First-principles data

Q: What does TASK give for a neutral Zn vacancy in BeZnSe2 (P-4m2) (32-atom cell) (remark: doubtful: the moment doesn't fit the electron count, so bands are partly filled on this k-mesh)?
A: The net magnetic moment of the simulation cell (spin only) is 1.619 Bohr magnetons and the highest spin magnetic moment among all atomic sites is 0.210 Bohr magnetons.

Q: What does OFR2 give for Nb5WC2N4 (P3m1)?
A: The electronic DOS in a window of about ±0.4 eV centered on the Fermi energy is 0.296 states/eV per atom.

Q: What does DFT (r2SCAN) give for CaTlInPbBr₆ (R3, No. 146)?
A: The calculated density is 4.698 g/cm³, the ⟨dNN⟩ is 2.998 Å, the lattice parameter a is 8.015 Å, the unit-cell edge length c is 19.93 Å, the average distance d_avg from In to the 6 nearest atoms is 3.338 Å and the average distance d_avg from Tl to the 6 nearest atoms is 3.377 Å.

Q: What does r²SCAN+SOC give for the (010) facet of Pd₈AgZn₂ (Immm, No. 71) (10.3 Å thick)?
A: The surface energy per unit area is 1.59 J/m².

Task: estimate the MS1 result for the Li_Ag defect (site 4 of 5) in Ag₅Al₃ (R3m, No. 160) (on 1 of 20 sublattice sites) (remark: doubtful).
Answer: electronic DOS in a window of about ±0.4 eV centered on the Fermi energy 0.277 states/eV per atom

Task: estimate the vdW-DF3-opt1 result for the Tl_Ga defect in Hf₄ZnGa (P4/mcc, No. 124) (on 1 of 4 sublattice sites).
Answer: electronic DOS in a window of about ±0.4 eV centered on the Fermi energy 1.174 states/eV per atom

Task: estimate the DFT (r2SCAN) result for the (010) facet of Sr₃Au₂Ga₄ (C2/m, No. 12) (4.5 Å thick).
Answer: electronic DOS in a window of about ±0.2 eV centered on the Fermi energy 0.387 states/eV per atom

Q: What does DFT (r2SCAN) give for As substituting for S (site 7 of 8) in ZnS (P3m1) (1 in 24)?
A: The lattice parameter a is 3.806 Å, the unit-cell edge length c is 25.08 Å, the average bond length at the dopant site (4 nearest neighbors) is 2.392 Å and the change in average atomic volume is 0.650 %.

Q: What does DFT (r2SCAN) give for TiCo (P4/mmm, No. 123)?
A: The net magnetization is 0.44 μB/atom.

Q: What does vdW-DF3-opt1 give for the As_S defect (site 1 of 2) in 3R-MoS₂ (R3m, No. 160) (3.12% As doping)?
A: The computed largest spacing between adjacent energy levels near the Fermi level is 0.779 eV and the computed energy gap between occupied and unoccupied states is 0.000 eV.

Task: estimate the DFT (r2SCAN) result for the (112̄0) facet of Y₂N (R3̄m, No. 166) (8.7 Å thick).
Answer: electronic DOS in a window of about ±0.2 eV centered on the Fermi energy 0.920 states/eV per atom

Q: What does DFT (PBEsol) give for the (101) surface of Rb2PdI6 (I4/m) (19.0 Å film)?
A: The computed electronic band gap is 0.33 eV.

Q: What does r²SCAN+SOC give for a neutral Sr vacancy in Sr6Mg2N (Fm-3m) (36-atom cell)?
A: The electronic DOS in a window of about ±0.4 eV centered on the Fermi energy is 0.890 states/eV per atom.

Q: What does AM05 give for CaLa₂O₄ (Fd3̄m, No. 227)?
A: The computed largest spacing between adjacent energy levels near the Fermi level is 3.858 eV and the computed energy gap between occupied and unoccupied states is 3.858 eV.

Task: estimate the hybrid DFT (HSE06) result for the (100) surface of CaLa2Ni2 (Cmmm) (8.3 Å film).
Answer: electronic DOS in a window of about ±0.2 eV centered on the Fermi energy 0.708 states/eV per atom

Q: What does DFT (r2SCAN) give for the (110) surface of Ba5Ga (P4/mmm) (5.8 Å film)?
A: The E_vac − EF is 2.30 eV.